Simulation summary

Al8 As7 Sb1 in F4̄3m, #216, Br substitutional on As, ordered alloy, 24g Wyckoff site, 4-fold Al coordination, average bond length 2.47 Å | r2SCAN | QTAIM charge of the Br atom with the defect in the +2 charge state: -0.88 e | QTAIM charge of the Br atom with the defect in the 0 charge state: -0.91 e